Simulation summary

r2SCAN+rVV10 predicts that C10H17N3O5S [P21, monoclinic] has an electron DOS effective mass of 5.9 m_0, an effective conduction band density of states (300 K) of 3.6e+20 cm⁻³, a CB1–CB2 separation of 0.00 eV, a hole mass of 5.9 m_0, a hole DOS mass mdh of 9.9 m_0 and an effective density of states in the valence band at 300 K of 7.8e+20 cm⁻³. r2SCAN+rVV10 predicts that C8H10N2O4 [P-1, triclinic] has an electron DOS effective mass of 4.8 m_0, an effective conduction band density of states (300 K) of 2.7e+20 cm⁻³, a CB1–CB2 separation of 0.06 eV, a hole mass of 9.8 m_0, a hole DOS mass mdh of 8.1 m_0 and an effective density of states in the valence band at 300 K of 5.8e+20 cm⁻³.